{"compound": "tetragonal HfSiO4", "space_group": "I4_1/amd, #141", "system": "La at the Hf position adjacent to a H interstitial defect (La_Hf–H_i), energetically preferred configuration in each charge state", "method": "DD-r2SCAN", "remark": "the supercell may bias an open shell's anisotropy; not checked against measurements", "lowest principal value of the force dipole tensor at defect charge q = +1, Fermi level at the top of the valence band (positive when it dilates the crystal) [eV]": 25.0, "middle eigenvalue of the elastic dipole tensor, charge state +1, EF at the valence band maximum (positive for lattice expansion) [eV]": 30.1, "elastic dipole tensor, max. principal value (q = +1, EF at VBM, > 0 for expansion) [eV]": 35.1}
{"compound": "zinc-blende GaAs", "system": "Si interstitial defect (Si_i), ground-state configuration along the migration path", "method": "r²SCAN", "remark": "a rival form or path lies close; this method missed its lab check", "lowest principal elastic dipole moment at charge 0 (positive sign: defect expands the lattice) [eV]": 7.3, "second-largest principal component of the elastic dipole tensor for charge state 0 (positive if the defect expands the lattice) [eV]": 9.4, "elastic dipole tensor, max. principal value (q = 0, > 0 for expansion) [eV]": 20.2}
{"compound": "alpha-quartz SiO2", "system": "Hf at the Si position adjacent to Hf at the Si position (Hf_Si–Hf_Si), energetically preferred configuration in each charge state", "method": "DD-r2SCAN", "remark": "the pair may not be bound; not checked against measurements", "lowest principal elastic dipole moment at charge 0 (positive sign: defect expands the lattice) [eV]": 5.5, "second-largest principal component of the elastic dipole tensor for charge state 0 (positive if the defect expands the lattice) [eV]": 6.0, "elastic dipole tensor, max. principal value (q = 0, > 0 for expansion) [eV]": 16.4}
{"compound": "alpha-Al2O3", "space_group": "R-3c, #167", "system": "C at the O position adjacent to Mg at the Al position (C_O–Mg_Al), energetically preferred configuration in each charge state", "method": "HSE06", "remark": "not checked against measurements", "lowest principal value of the force dipole tensor at defect charge q = +1, Fermi level at the top of the valence band (positive when it dilates the crystal) [eV]": 5.7, "middle eigenvalue of the elastic dipole tensor, charge state +1, EF at the valence band maximum (positive for lattice expansion) [eV]": 12.4, "elastic dipole tensor, max. principal value (q = +1, EF at VBM, > 0 for expansion) [eV]": 22.7}
{"compound": "rutile GeO2", "space_group": "P4_2/mnm, #136", "system": "Ca interstitial defect (Ca_i), ground-state configuration along the migration path", "method": "PBEsol", "remark": "a rival form or path lies close; not checked against measurements", "lowest principal value of the force dipole tensor at defect charge q = +2, Fermi level at the top of the valence band (positive when it dilates the crystal) [eV]": 25.5, "middle eigenvalue of the elastic dipole tensor, charge state +2, EF at the valence band maximum (positive for lattice expansion) [eV]": 32.9, "elastic dipole tensor, max. principal value (q = +2, EF at VBM, > 0 for expansion) [eV]": 45.0}
{"compound": "HfZrO4", "space_group": "Pc", "system": "Mg on Hf's site next to Ta on Hf's site, an ordered alloy, in its lowest form at each charge", "method": "r²SCAN", "remark": "the supercell may bias an open shell's anisotropy; not checked against measurements", "lowest principal elastic dipole moment at charge 0 (positive sign: defect expands the lattice) [eV]": -5.1, "second-largest principal component of the elastic dipole tensor for charge state 0 (positive if the defect expands the lattice) [eV]": -3.6, "elastic dipole tensor, max. principal value (q = 0, > 0 for expansion) [eV]": -0.7}
{"compound": "4H-SiC", "system": "P at the Si position adjacent to vanadium at the Si position, energetically preferred configuration in each charge state", "method": "DD-r2SCAN", "remark": "not checked against measurements", "lowest principal elastic dipole moment at charge 0 (positive sign: defect expands the lattice) [eV]": 1.8, "second-largest principal component of the elastic dipole tensor for charge state 0 (positive if the defect expands the lattice) [eV]": 5.2, "elastic dipole tensor, max. principal value (q = 0, > 0 for expansion) [eV]": 7.9}
{"compound": "beta-Ga2O3", "space_group": "C2/m, #12", "system": "Ca at the Ga position adjacent to Ge at the Ga position (Ca_Ga–Ge_Ga), energetically preferred configuration in each charge state", "method": "DD-r2SCAN", "remark": "not checked against measurements", "lowest principal elastic dipole moment at charge 0 (positive sign: defect expands the lattice) [eV]": 10.9, "second-largest principal component of the elastic dipole tensor for charge state 0 (positive if the defect expands the lattice) [eV]": 13.6, "elastic dipole tensor, max. principal value (q = 0, > 0 for expansion) [eV]": 16.7}